First-principles data

AlTi$_{4}$N$_{3}$ MAX phase, ε$_{biax}$ = +1.6% in the (0001) plane, all other strains zero by PW91 -> calculated bandgap 0.00 eV; vs experimental value: unstrained AlTi4N3 (P63/mmc): band gap = 0 eV (a metal, no gap)
KLaZr2O6 (Pmma), +0.75% biaxial strain in the (001) plane by DFT (PBE) -> longest center-to-vertex distance in the O coordination polyhedron 2.386 Å, strain along the (001) plane normal -0.513 %
BaBiO2Cl (Cmcm) by DFT-LDA -> hole effective mass m$_{h}$* harmonically averaged over directions 2.511 m0
AgK$_{2}$SbCl$_{6}$ (Fm$\bar{3}$m, no. 225) by DFT (PBEsol) -> frequency of the lowest Γ-point optical mode (negative values denote imaginary frequencies) -61.21 cm^-1, mean high-frequency relative permittivity 4.700, static refractive index n(0) averaged over directions 2.168, birefringence Δn (n$_{e}$ − n$_{o}$) 0.000